DFT results

1. ZnAg2SiS4 [I-42m]: vdW-DF2 formation energy -0.59 eV/atom
2. TaNbV3 intermetallic [Cm], under an applied pressure of 6 GPa: SevenNet-0 (machine-learned potential) lowest optical phonon at the zone centre (negative if imaginary) 93.30 cm⁻¹
3. Li2TlBiO4 [I-42m]: GAM (remark: doubtful: it relaxed to a cell whose proportions differ from the given one's by over 8%) bulk modulus 46 GPa
4. SnSi4C [Cm]: HSE06 volume 18.6 Å³/atom
5. ScPd2In2 intermetallic [P-3m1]: revTPSS volume 19.6 Å³/atom
6. mercury lead tin telluride HgPb2Sn2Te5 [Imm2]: SevenNet-l3i5 (machine-learned potential) lowest optical phonon at the zone centre (negative if imaginary) -38.08 cm⁻¹
7. LaYCu2 intermetallic [P4/mmm]: optPBE-vdW density of states within about 0.2 eV of the Fermi level 0.861 states/eV per atom
8. WCu2Ni intermetallic [Pmmm]: SOGGA density of states within about 0.2 eV of the Fermi level 0.676 states/eV per atom, shear modulus (Hill average) 67.67 GPa, Young's modulus (Hill average) 184.6 GPa, Poisson's ratio (Hill average) 0.364, longitudinal speed of sound in a polycrystal 5.007 km/s, transverse speed of sound in a polycrystal 2.314 km/s